DFT results

alpha-KNO3 (space group Pnma) by r2SCAN → elastic constant C44 10.6 GPa, elastic constant C55 8.8 GPa, elastic constant C66 7.1 GPa
tetragonal Sc₄MoRu₅ (space group P4/mmm, tetragonal), Mössbauer hyperfine parameters of 99Ru by r2SCAN → average Mössbauer isomer shift (IS) referenced to ruthenium metal -0.08 mm/s
Ba2In3Sn4 (space group Cmce) by r2SCAN → plasma frequency 3.23 eV, rms Fermi velocity ⟨v_F²⟩^(1/2) 5.50 ×10⁵ m/s, resistivity–mean free path product (ρλ) 28.5 ×10⁻¹⁶ Ω m², lowest plasma frequency ωp 2.30 eV, ωp,max 3.72 eV, resistivity scaling figure of merit ρλ for the best axis 22.3 ×10⁻¹⁶ Ω m²
monoclinic CuNiF₄ (space group P2₁/c, monoclinic) by r2SCAN+U shifted to the HSE06 gap → photon energy hν at the 1 per micron onset of direct absorption 4.55 eV, calculated blueshift of the absorption onset from the bandgap 0.10 eV, photon energy hν at the 10 per micron onset of direct absorption 6.06 eV, α_direct at λ = 589 nm 0.00 per μm, η_max of an ideal 0.5 μm thick solar cell (direct transitions only) 0.0 %
triclinic C₁₂H₁₉BiCl₂N₂ (space group P-1, triclinic) by r2SCAN+rVV10 → mean atomic volume 10.4 A^3/atom
Ba2BiIrO6 (space group P-1) by r2SCAN → site-averaged Ir spin moment (incl. induced contributions) 2 Bohr magnetons
triclinic C₂₈H₂₈N₂O₈ (space group P-1, triclinic) by r2SCAN+rVV10 → ΔE(VB1–VB2) 0.33 eV
orthorhombic Hf₂PdZnGe₂ (space group Pmc2₁, orthorhombic) by r2SCAN → lightness (L*) 76, a* value 1, colour coordinate b* 7, C*ab 7
orthorhombic Li₅CoF₈ (space group Cmmm, orthorhombic) by r2SCAN+U → principal EFG component Vzz at the Co site 1.45 ×10²¹ V/m², EFG asymmetry parameter η at the Co site 0.53, size of the Co NMR quadrupolar coupling CQ 14.7 MHz, highest nuclear quadrupole resonance frequency of cobalt 3.06 MHz
cubic NiCu₇ (space group Fm-3m, cubic) by r2SCAN → K0 172 GPa
NaLi3Zr2S6 (space group C2/m) by r2SCAN → electron effective mass 0.74 m_e
Rb4Ce3USe8 (space group R-3m) by r2SCAN+rVV10 → mean atomic volume 32.8 A^3/atom
tetragonal PCl₅ (space group P4/n, tetragonal) by HSE06 → calculated electronic band gap 3.17 eV
Sc4InN2S (space group P-6m2) by r2SCAN → reflectivity (450 nm) 37 %, reflectivity (550 nm) 39 %, reflectivity (633 nm) 42 %, reflectivity (650 nm) 43 %
MgGaAlTe4 (space group I-4) by r2SCAN+rVV10 → energy above the hull (EAH) 2 meV per atom, crystal binding energy relative to isolated atoms 3.29 eV/atom, density ρ 4.66 g cm⁻³, E_form (SOC) -0.620 eV/atom
orthorhombic Na₂LiAlP₂ (space group Cmce, orthorhombic) by r2SCAN → first-order pressure coefficient of the electronic gap 7.7 meV/GPa, calculated dE_g/d ln V -0.34 eV, calculated volume deformation potential of the minimum direct band gap -0.31 eV, bulk modulus of elasticity 43.6 GPa